{"formula": "monoclinic Pb2Ag2Se3", "sg": "C2/m, no. 12", "xc": "hybrid DFT (HSE06)", "calculated smallest direct gap [eV]": 1.207}
{"formula": "tetragonal In2RhZn", "sg": "P4/mmm, no. 123", "xc": "DFT (PBEsol)", "elastic constant C44 [GPa]": 46.55, "Drude plasma energy (mean over directions) [eV]": 5.519, "Drude plasma energy (in the basal plane) [eV]": 5.812, "Drude plasma energy (along c) [eV]": 4.882, "resistivity times mean free path, ρλ (mean over directions) [10⁻¹⁶ Ω m²]": 12.94, "resistivity times mean free path, ρλ (in the basal plane) [10⁻¹⁶ Ω m²]": 11.71}
{"formula": "rhombohedral La2CaSiO6", "sg": "R-3, no. 148", "xc": "DFT (r2SCAN)", "density [g/cm³]": 5.929, "mean distance to the nearest neighbour [Å]": 1.972, "lattice constant a [Å]": 5.662, "lattice constant c [Å]": 13.38, "mean distance from the Ca site to its 6 nearest neighbours [Å]": 2.245}
{"formula": "trigonal Ca2AsH", "sg": "P-3m1, no. 164", "xc": "DFT (PBEsol)", "lowest optical phonon at the zone centre (negative if imaginary) [cm⁻¹]": -456.5}
{"formula": "2H-YCuO2", "sg": "P63/mmc", "case": "+1.6% uniaxial strain along [0001]", "xc": "DFT (PBEsol)", "remark": "doubtful: two programs disagree under PBEsol", "birefringence (extraordinary less ordinary index)": -0.119}
{"formula": "MgCdPd3Si", "sg": "R3m", "case": "-0.8% uniaxial strain along [1-100]", "xc": "MACE-MPA-0 (machine-learned potential)", "remark": "without LO-TO splitting", "highest zone-center phonon [cm-1]": 332}
{"formula": "tetragonal Al3CuPtRu", "sg": "I4/mmm, no. 139", "xc": "DFT (PBEsol)", "bulk modulus [GPa]": 183}
{"formula": "monoclinic Ag4SiGeS6", "sg": "Cm, no. 8", "xc": "vdW-DF3-opt1", "remark": "doubtful: it includes the strain energy of another functional's geometry", "formation energy [eV/atom]": -0.34}
{"formula": "orthorhombic AlWTi", "sg": "Fmm2, no. 42", "xc": "hybrid DFT (HSE06)", "formation energy [eV/atom]": -0.17}
{"formula": "tetragonal ZnPt2Au", "sg": "I-4m2, no. 119", "case": "(001) in-plane biaxial strain of -1%", "xc": "MACE-MPA-0 (machine-learned potential)", "volume [Å³/atom]": 15.7}
{"formula": "tetragonal V2Te", "sg": "P4/nmm, no. 129", "xc": "rVV10", "lowest optical phonon at the zone centre (negative if imaginary) [cm⁻¹]": 30.89}
{"formula": "Cs2K2OAt2", "sg": "I4/mmm", "xc": "DFT (r2SCAN)", "remark": "doubtful", "hole mass (harmonic mean over directions) [m_e]": 2.953}
{"formula": "triclinic Zn2Li3NaGe2Se8", "sg": "P1, no. 1", "xc": "DFT (PBEsol)", "static dielectric constant": 8.7}
{"formula": "cubic Ag3Pt", "sg": "Pm-3m, no. 221", "case": "under 4 GPa pressure", "xc": "hybrid DFT (HSE06)", "calculated band gap [eV]": 0.00}
{"formula": "Hf2N2Se", "sg": "P-3m1", "xc": "DFT (r2SCAN)", "lattice constant a [Å]": 3.602, "lattice constant c [Å]": 6.614, "density [g/cm³]": 10.37, "mean distance to the nearest neighbour [Å]": 2.277, "shortest distance from Hf to another atom [Å]": 2.122}
{"formula": "RbPtO6I", "sg": "P312", "case": "-1.6% biaxial strain in the (11-20) plane", "xc": "DFT (PBEsol)", "energy relative to the unstrained cell [meV/atom]": 2.447, "mean in-plane stress, positive in tension [GPa]": -1.497}
{"formula": "cubic RhMn3", "sg": "Pm-3m, no. 221", "case": "(001) in-plane biaxial strain of +2.25%", "xc": "optB88-vdW", "calculated band gap [eV]": 0.00}
{"formula": "tetragonal Au2Nb3", "sg": "I4/mmm, no. 139", "case": "+3% axial strain along [100] at fixed cross-section", "xc": "BLYP", "density of states within about 0.2 eV of the Fermi level [states/eV per atom]": 0.766, "energy relative to the unstrained cell [meV/atom]": 11.22, "uniaxial stress, positive in tension [GPa]": 5.979}
{"formula": "trigonal Ca2BaBr6", "sg": "P-31m, no. 162", "case": "-1.2% [0001] uniaxial strain", "xc": "hybrid DFT (HSE06)", "lattice constant a [Å]": 7.502, "lattice constant c [Å]": 6.886, "density [g/cm³]": 3.448, "mean distance to the nearest neighbour [Å]": 2.943, "shortest distance from Br to its first shell of neighbours [Å]": 2.905, "longest distance from Br to its first shell of neighbours [Å]": 3.248}
{"formula": "rhombohedral ThLiNS", "sg": "R-3m, no. 166", "xc": "optPBE-vdW", "electron effective mass [m_e]": 0.69}
{"formula": "cubic Ta3Sb", "sg": "Pm-3m, no. 221", "xc": "hybrid DFT (HSE06)", "remark": "doubtful: it includes the strain energy of another functional's geometry", "formation energy [eV/atom]": -0.12}
{"formula": "D03 Mn3Si", "case": "-2.4% [001] uniaxial strain", "xc": "PET-OMat-S (machine-learned potential)", "energy relative to the unstrained cell [meV/atom]": 5.245, "uniaxial stress, positive in tension [GPa]": -6.329}
{"formula": "tetragonal GeSi5", "sg": "I-4m2, no. 119", "case": "-2.4% axial strain along [001] at fixed cross-section", "xc": "GFN1-xTB (tight binding)", "energy relative to the unstrained cell [meV/atom]": 5.155, "uniaxial stress, positive in tension [GPa]": -3.127}
{"formula": "WOF4", "sg": "I4", "xc": "r2SCAN+rVV10", "remark": "doubtful", "mean distance to the nearest neighbour [Å]": 1.803, "mean distance from the F site to its first shell of neighbours [Å]": 1.845}